crystal & space group & case & functional & remark & result & lab value \\
\hline
ScInTe2 & #160 & neutral H in an interstitial position (H_i), periodic cell with 28 atoms & GGA-PBEsol & - & N(E) within ~0.4 eV of E_F 0.151 states/eV per atom & - \\
Pt12AuSb3 & #123 & Zn dopant on a Pt site (Zn_Pt) (site 1 of 5), 1/24 substitution & GGA-PBEsol & - & N(E) within ~0.4 eV of E_F 0.537 states/eV per atom & - \\
ZrCoBC & #129 & - & SevenNet-0 (machine-learned potential) & without LO-TO splitting & highest optical phonon frequency at Γ 1016 cm⁻¹ & - \\
Zr3Fe & Cmcm & (100) surface, 4.9 Å film & PBEsol+DMFT & - & long-time d-shell moment in the paramagnet (maximum over sites) 1.791 Bohr magnetons; maximum instantaneous local moment of a d shell 2.329 Bohr magnetons; QP mass enhancement 2.035 & - \\
MgAg2GeO4(100) surface & #82 & 12.5 Å thick layer & HSE12s & doubtful: it includes the strain energy of another functional's geometry & surface energy per unit area 1.05 J m⁻² & - \\
CrPdAu2 & P4/mmm & - & r²SCAN & - & transverse elastic wave velocity in the polycrystal 1.734 km/s; elastic Debye temperature θ_D 230.1 K & - \\
NaGaSi & #194 & - & HSE & - & theoretical energy gap 0.68 eV & - \\
ScHfAu4 & C2/m & - & r²SCAN & - & minimum nearest-neighbour distance 2.878 Å & - \\
In3Ga5P2As6 & P1 & Mg substituting for In (site 3 of 3), 1 in 6 & GGA-PBEsol & doubtful & substitution energy -0.04 eV & - \\
HfZr2 & #189 & Ta dopant on a Zr site (Ta_Zr) (next to 6 Hf and 6 Zr), 3.12% Ta-doped & GGA-PBEsol & - & N(E) within ~0.4 eV of E_F 1.131 states/eV per atom & - \\
BaPdInSn2 & - & (100) surface slab, about 10 Å thick, orientation given in the ordered crystal's axes, with cadmium in place of the outermost indium & GGA-PBEsol & doubtful & N(E) within ~0.2 eV of E_F 0.450 states/eV per atom & - \\
TiNiAl2 & #123 & - & vdW-DF2 & - & N(E) within ~0.4 eV of E_F 0.567 states/eV per atom & - \\
Ti2NbRu6Al3(10-10) surface & #164 & 3.7 Å thick layer & GGA-PBEsol & - & E_vac − E_F 4.33 eV & - \\
nickel molybdate (NiMoO4) & #63 & - & GGA-PBEsol & - & E_f -1.55 eV per atom & NiMoO4 (C2/m): formation enthalpy -251.3 kcal/mol (298 K) \\
Ca3CoRhO6 & #167 & In dopant on a Rh site (In_Rh), 1/4 substitution & GGA-PBEsol & - & total magnetization of the cell 15.98 Bohr magnetons; largest atomic spin magnetic moment 2.716 Bohr magnetons & - \\
V5As3 & #15 & - & LDA & - & N(E) within ~0.4 eV of E_F 0.782 states/eV per atom & - \\